Simulation summary

| crystal | symmetry | system | method | remark | result |
|---|---|---|---|---|---|
| the reaction COOH* → COH* + O* on Ni(111) | - | - | RPBE//rev-vdW-DF2 | not checked against measurements | reaction energy (each species adsorbed separately) -0.06 eV |
| vapor-phase conversion of Ir(CH2CHCH2)(CO)2 into IrH2(CH2CHCH2)(CO)2 via H2 oxidative addition | - | - | ωB97M-V//ωB97X-D3(BJ) | this method missed its lab check on activation energies; DFT didn't confirm the whole path | transition-state enthalpy at 298 K (relative to the separated reactants, singlet path, step 1 of 2) 16.0 kJ/mol |
| perovskite SrTiO3 with 1 La for Sr and 1 Al for Ti in 4 formula units | - | lowest arrangement found, (001) film at 0% biaxial strain, space group P1, pseudocubic axes a ≤ b | r²SCAN+rVV10 | this method missed its lab check; for one orientation of the dopants; the cell is polar, so this may be a frozen ferroelectric's response; r2SCAN+rVV10 missed a lab check of how strain shifts anatase's soft mode; omits the quantum motion that keeps real SrTiO3 non-polar | soft-mode frequency along a 90 cm-1; soft-mode frequency along b 31 cm-1; soft-mode frequency along c 168 cm-1; soft-mode share of the ionic permittivity along a 0.23; soft-mode share of the ionic permittivity along b 0.29; soft-mode share of the ionic permittivity along c 0.44 |
| clean (110) surface of tungsten | - | bis(cyclopentadienyl)dimethylhafnium adsorbed on a full inhibitor layer of butanal (bound by butanal → C4H7O* + ½ H2; 4.0 per nm²), less one molecule per cell,, 1.48 nm² supercell | transition-state theory on r²SCAN+rVV10 | not checked against measurements; with estimated vibrations | Arrhenius activation energy of molecular desorption (250 °C) 0.83 eV; log10 of the prefactor of molecular desorption in s⁻¹ (250 °C) 17.8; log10 of the rate constant of molecular desorption in s⁻¹ (150 °C) 7.9; log10 of the rate constant of molecular desorption in s⁻¹ (250 °C) 9.8; log10 of the rate constant of molecular desorption in s⁻¹ (350 °C) 11.1 |
| non-crystalline In–Ga–Zn oxide with [In]:[Ga]:[Zn] = 1:3:6 | - | Ga atom (bonded to 4 O; 2.82 Å from the defect) at interstitial H (charge -1; as a hydroxyl; nearest metals Zn at 2.5 Å, Zn at 2.6 Å, Zn at 2.7 Å, Ga at 2.8 Å and Ga at 2.8 Å) | r²SCAN | not checked against measurements; a learned potential made the glass; metals trap two of the electrons, and in HSE06 such forms are almost never as stable as charge +1; without the cell's charged background, about 0.2 eV higher per unit of positive charge; with the core hole its sign may differ | initial-state Ga 1s binding-energy shift (relative to its element's mean in the defect-free film) 0.33 eV; initial-state Ga 1s binding-energy shift (relative to the same atom without the defect) 0.06 eV |
| hexagonal La2O3(0001) hydroxylated to 10.0 OH groups/nm² | - | surface O atom (bonded to 3 La, and to Si of the adsorbate; 0.1 Å below the adsorbate-free surface's top heavy atom) beside the adsorbed product of the step O-H* + SiMe3(NMe2) → O-SiMe3* + HNMe2, at a coverage of 0.83/nm² | r²SCAN ΔSCF on r²SCAN+rVV10 geometries | its lab check passed, but had no case like this; one of several forms of this termination; the surface is metastable, as it has a lower form; the substrate's O line converged slowly; the product may have lower forms | initial-state part of the O 1s shift (relative to the substrate's own line) 0.85 eV |
| wurtzite AlN with O on 12.5% of the anion sites and compensating vacancies on 4.17% of the cation sites | - | stress-free, Al46N42O6 cell | GGA-PBEsol | the same calculation in r2SCAN+rVV10 missed its lab check | electromechanical coupling kt² 7.2 % |
| isolated neutral O–Zn diatomic system | - | state: lowest found, energy reference: free atoms | scalar-relativistic MP2 | not checked against measurements | interaction energy (0.4 Å apart) 927.0 eV; interaction energy (0.45 Å apart) 646.2 eV; interaction energy (0.5 Å apart) 460.3 eV; interaction energy (0.6 Å apart) 248.3 eV; interaction energy (0.7 Å apart) 142.8 eV; interaction energy (0.8 Å apart) 85.02 eV |
| diamond cubic Si | Fd-3m, cubic | Sb(Si)-N(i) complex, charge +1, spin 1/2, about Cs symmetry, nucleus: Si with 1 N at 1.73 Å and 2 Si at 2.29 Å, with the most spin | r²SCAN on HSE06 geometries | sensitive to the k-mesh | net spin on the atom (in its Voronoi cell) 0.406 electrons |
| vapor-phase conversion of RhCl(PF3)2 into RhH(NH2)Cl(PF3)2 via NH3 oxidative addition | - | - | transition-state theory with Eckart tunneling on r²SCAN-D4//ωB97X-D3(BJ) | the same calculation in ωB97M-V missed its lab check on rates; may be far slower at low pressure; the pair may be trapped as a complex | log10 of the rate constant in cm³ molecule⁻¹ s⁻¹ (100 °C, high-pressure limit) -17.5; log10 of the rate constant in cm³ molecule⁻¹ s⁻¹ (200 °C, high-pressure limit) -16.7; log10 of the rate constant in cm³ molecule⁻¹ s⁻¹ (300 °C, high-pressure limit) -16.1; log10 of the rate constant in cm³ molecule⁻¹ s⁻¹ (400 °C, high-pressure limit) -15.7 |
| the reaction Mo(PF2)(PF3)3* → Mo(PF2)(PF3)2* + PF3* on Mo(110) | - | - | RPBE//rev-vdW-DF2 | no saddle, as the path falls straight to the products | energy of the proposed path's top above the adsorbed reactant 0.00 eV |
| SiO2/Si(001) | - | Si dangling bond (backed by three O) with P in place of the Si (charge 0; 3.1 Å into the amorphous SiO2 from the interface; nearest its centre are P at 0.0 Å, O at 1.6 Å and O at 1.6 Å) in a stack | PBEsol on HSE06 geometries | atoms' shifts narrowly missed their lab check; one small model of the interface | initial-state O 1s binding-energy shift caused by the defect (one atom 3.6 Å from the defect's centre) 0.03 eV; initial-state O 1s binding-energy shift caused by the defect (mean over 4 atoms 3.8 Å from the defect's centre) -0.01 eV; initial-state O 1s binding-energy shift caused by the defect (one atom 3.9 Å from the defect's centre, the lower in value of 2 sorts there) -0.01 eV; initial-state O 1s binding-energy shift caused by the defect (one atom 3.9 Å from the defect's centre, the higher in value of 2 sorts there) 0.07 eV; initial-state Si 2p binding-energy shift caused by the defect (one atom 3.9 Å from the defect's centre) 0.00 eV |
| SiH2I2 adsorbed on hydroxylated α-Al2O3(0001), with 15.3 bridging OH per nm² | - | coverage 0.73 per nm², intact | HSE06-D3//r²SCAN+rVV10 | not checked against measurements | adsorption energy (negative if bound) -1.02 eV |
| gas-phase abstraction from Ga(CH3)3 by atomic hydrogen to form Ga(CH2)(CH3)2 and H2 | - | - | ωB97X-D3(BJ) | - | C-H distance (reacting bond in the first reactant) 1.10 Å; C-H Mayer bond order (reacting bond in the first reactant) 0.95; Hirshfeld charge on the Ga in the first reactant 0.52 e; Hirshfeld charge on the C at the reaction site in the first reactant -0.29 e |
| a shorted capacitor of wurtzite Al0.67Sc0.33N (0001) between Ir(111) electrodes | - | 8 cation planes thick, ordered alloy with zigzag chains of the rarer cation, fcc Ir strained to fit the film, abrupt single-domain model | RPBE on r²SCAN+rVV10 geometries | not checked against measurements | out-of-plane electric field in the film (negative if it opposes the polarization) 2.4 MV/cm |
| gas-phase reaction Rh(EtCp)(cod) → Rh(CH3)(cod) + cyclo[C(CH2)CHCHCHCH] | - | cod: 1,5-cyclooctadiene | r²SCAN+rVV10//PBE0-D3(BJ) | the same calculation in ωB97M-V missed its lab check on main-group barriers; the saddle lies below the separated products; a bond opens before this saddle, over an unknown barrier | activation enthalpy at 298 K (one step) 262.6 kJ/mol |
| amorphous InGaZnO4 | - | Ga atom (neighbours O at 1.90, 1.91 and 2.01 Å; nearest metal Ga at 2.71 Å; 3.34 Å from the defect) with the most spin in its sphere at an O vacancy (charge +1; the missing O was bonded to 2 Ga and 1 Zn; nearest metals Ga at 1.1 Å, Zn at 2.1 Å, Ga at 2.8 Å, Ga at 3.0 Å and Ga at 3.2 Å) | r²SCAN | not checked against measurements; a learned potential made the glass; this method's Ga and In couplings were 30 to 70% too small in two measured radicals; the isotropic part lacks core polarization; this form is never the stable one in HSE06 | isotropic ⁶⁹Ga hyperfine coupling 4466 MHz; principal ⁶⁹Ga hyperfine value (smallest in size) 4389 MHz; principal ⁶⁹Ga hyperfine value (middle in size) 4392 MHz; principal ⁶⁹Ga hyperfine value (largest in size) 4617 MHz |
| MoSi2 (C11b) (211) twin boundary with Cl on Si sites | - | solute coverage of one atom per 0.85 nm² | RPBE | not checked against measurements | segregation energy from a substitutional site in bulk MoSi2 (negative if bound) (most stable site) -1.57 eV |
| amorphous Si3N4 with 4.3 NH2 and 4.3 NH per nm² | - | dimethylbis(methylcyclopentadienyl)hafnium adsorbed on a full inhibitor layer of acetylacetone (enol) (bound by Hacac + NH2* → C5H7O2* + NH3; 3.4 per nm²), 1.16 nm² cell, gas at 10 Pa | transition-state theory on r²SCAN+rVV10 | not checked against measurements; one patch of a glass that a learned potential made; the slab has a lower form; with estimated vibrations | log10 of the equilibrium fractional coverage by the intact molecule, ignoring reactions (250 °C) -8.0 |
| the transition state of the gas-phase ligand exchange Ni(CH2CHCH2)Cp + AlH3 → NiH(CH2CHCH2) + AlH2Cp | - | singlet path, step 1 of 2 | ωB97X-D3(BJ) | - | magnitude of the imaginary frequency 226 cm-1; Ni-Al distance (additional bond between the two reactants) 2.80 Å; Ni-Al Mayer bond order (additional bond between the two reactants) 0.16; total Hirshfeld charge on the first reactant's atoms 0.26 e |
| bulk crystalline In2O3 | Ia-3 | etch reaction 1/2 In2O3(s) + 3 HCl(g) + pyridine(g) → InCl3(py)(g) + 1.5 H2O(g) (py = pyridine) | ωB97M-V//r²SCAN+rVV10 | only r2SCAN+rVV10 has a lab check's verdict | overall reaction energy per atom removed -1.61 eV |
| cyclo-CH(CH2CH3)CH2CH2CH2CH2_ads at the Al/Co-terminated CoAl(110) surface | - | - | rev-vdW-DF2 | - | zero-point energy change on adsorption -0.07 eV; net Bader charge on the adsorbate -0.07 e; work function change on adsorption (one adsorbate per 0.91 nm²) -0.79 eV; highest harmonic wavenumber of the adsorbate 3006 cm-1 |
| one Ag atom on free-standing monolayer 1H-MoS2 with one S vacancy in the top face, under 4% biaxial tensile strain | - | deposited from above, final relaxed position, 80 atoms in the periodic sheet | r²SCAN+rVV10 | - | highest filled level relative to the vacuum (on the atom's side) -5.40 eV; lowest empty level relative to the vacuum (on the atom's side) -5.06 eV |
| reaction Ti(N(CH3)2)2(CH3)Cl* → Ti(N(CH3)2)2Cl* + CH3* on Al-terminated Al3Ti(110) | - | - | rev-vdW-DF2 | this method puts whole depositions too far uphill | reaction energy (each species adsorbed separately) -0.07 eV |
| amorphous In-Ga-Zn oxide (In:Ga:Zn = 3:1:1) | - | In atom (bonded to 6 O at 2.11 to 2.33 Å), defect-free, quenched sample 1 | LAK on r²SCAN geometries | such values missed their lab check, which had only other elements; a learned potential made the glass | quadrupole coupling C_Q of ¹¹⁵In -189 MHz |
| Al(111) slab, initially bare, with I surface coverage of 10.9 atoms per square nanometre | - | removal of one surface atom as AlI2(g), 0.83 nm² surface cell | r²SCAN+rVV10 | not checked against measurements; a rebuilt layer, which a real surface needn't reach; an upper bound | removal energy (at the easiest site found, with any ligands taken from the surface) 2.13 eV |
| appearance of S⁺ from gaseous MoSCl3 under electron impact (co-products: MoCl3 + 2 e⁻) | - | - | r²SCAN-D4//ωB97X-D3(BJ) | not checked against measurements | thermochemical threshold energy at 0 K 14.70 eV |
| freestanding ZnO thin film with (0001) orientation and 4 cation layers derived from the wurtzite structure (P63mc) | - | 2×2 cell, with 1 × (O²⁻ added on the positive face and O²⁻ taken off on the negative face) per 36 Å² cell | HSE06 on r²SCAN+rVV10 geometries | not checked against measurements; the k-mesh can miss a band edge | electron affinity (from the bulk band edge, polarization's positive face) 5.09 eV; electron affinity (from the bulk band edge, polarization's negative face) 5.05 eV |
| β-Ga2O3 (C2/m) with Si on 4.17% of the Ga sites (1.6×10²¹ cm⁻³) | - | periodic array of neutral dopants, site beside 4 O, at the undoped r2SCAN lattice, site symmetry m, no spin-orbit coupling | LAK on r²SCAN geometries | not checked against measurements | band velocity relative to the undoped band's (corrected for the array's band folding, at the Fermi surface) 0.99; spectral weight kept by the unfolded band (at the Fermi surface) 98 %; share of the band on Si (at the Fermi surface) 0.8 %; share of the band on the replaced atom before doping (at the Fermi surface) 2.1 % |
| Si0.5Ge0.5(100) (2×1) reconstruction with one Cl on each atom of the dimers | - | etch step (*Si)2GeCl2 → the surface without it + GeCl2(g) (GeCl2 leaving; once the site has reacted with 1 Cl2), initial bond lengths at one Ge site: Ge–Cl 2.14 and 2.24 Å, Ge–Si 2.37 and 2.46 Å, cell area 1.22 nm² | transition-state theory on rev-vdW-DF2//r²SCAN+rVV10 | r2SCAN+rVV10 missed its lab check on barriers; a lower path may exist; includes the strain of a crowded layer; one random arrangement of the alloy | log10 of the rate constant of crossing the barrier in s⁻¹ (25 °C) -6.8; log10 of the rate constant of crossing the barrier in s⁻¹ (250 °C) 1.9; log10 of the rate constant of crossing the barrier in s⁻¹ (600 °C) 6.5 |
| oxygen vacancy with incorporated chlorine near the interface between amorphous Al2O3 and the amorphous InGaZnO4 beneath it | - | 0.7 Å deep in a-InGaZnO4, measured from interface 2 | r²SCAN | one site in one model; shallow levels aren't counted | stable charge across the gap of amorphous InGaZnO4 1 e |
| the gas-phase dissociative ionization e⁻ + Mo(EtCp)H2 → Mo(EtCp)H + H⁺ + 2 e⁻ | - | - | PBE0-D3(BJ)//ωB97X-D3(BJ) | not checked against measurements; a ground state's spin is unsure | thermochemical threshold energy at 0 K 16.39 eV |